Computed values

formula; symmetry; case; method; remark; result; observed
Co4 Cu1 Ni3; Pmmm; -; LDA; -; "average DOS within approximately ±0.2 eV of the Fermi level 1.253 states/eV per atom; spin polarization around the Fermi energy -70.40 %; maximum site-projected spin moment 1.551 μB"; -
Br1 Cl1 Rb2; P4mm; -; PBE; -; hole eff. mass (directional harmonic avg.) 1.529 m0; -
rhodium diselenide (RhSe2); P-3m1; -; PBE+D3(BJ); -; "crystal density 7.651 g/cm3; mean distance to the closest neighbouring atom 2.485 angstrom; unit-cell edge length a 3.634 angstrom; cell parameter along the c axis 4.950 angstrom; minimum nearest-neighbour distance for Rh 2.485 angstrom"; RhSe2 (pyrite, Pa-3): density = 8.03 g/cm³ (powder, experimental density)
Cu2 Mg1 O3; P4mm; P = 12 GPa; rev-vdW-DF2; doubtful; average DOS within approximately ±0.4 eV of the Fermi level 0.499 states/eV per atom; -
zinc telluride (ZnTe); -; ε_biax = +1.6% in the (001) plane; PBEsol; -; "crystal density 5.659 g/cm3; mean distance to the closest neighbouring atom 2.640 angstrom; distance from zinc to the closest atom in its first coordination shell 2.640 angstrom; longest center-to-vertex distance in the Zn coordination polyhedron 2.640 angstrom; strain perpendicular to the (001) plane -1.817 %"; unstrained ZnTe (sphalerite type, F-43m): density = 5.641 g/cm³ (298 K, X-ray diffraction)
Pb2ZrTiO6; Pmm2; -; LDA; doubtful; hole eff. mass (directional harmonic avg.) 0.556 m0; -
Al1 N2 Y1; I41/amd; in the YScN2 lattice; r2SCAN; without LO-TO splitting; highest optical phonon frequency at Γ 494 1/cm; -
Ag2 Pd1 Sn1; Pm; -1% [001] uniaxial strain; PBEsol; -; "average DOS within approximately ±0.2 eV of the Fermi level 0.355 states/eV per atom; strain energy 0.483 meV/atom; axial stress under uniaxial loading (tensile positive) -0.960 GPa"; -